First-principles data

Crystal & Case & Method & Remark & Hafnium 4f7/2 core-electron binding energy shift (ΔCEBE) from the same level in the substrate [eV] & Initial-state Hf 4f7/2 chemical shift referenced to the substrate signal [eV] & Final-state term of ΔE$_B$(Hf 4f7/2) relative to the substrate peak [eV] \\
\hline
bare monoclinic HfO2(-111) & surface Hf atom (bonded to 6 O, and to C of the adsorbate; 1.3 Å below the adsorbate-free surface's top heavy atom) beside intact adsorbed hexafluorobutadiene, coverage 0.76 per nm² & r2SCAN ΔSCF on r2SCAN+rVV10 geometries & its lab check passed, but had no case like this; at best metastable, as a reacted form is lower; less sure for a transition metal in a compound & -0.32 & -0.33 & 0.01 \\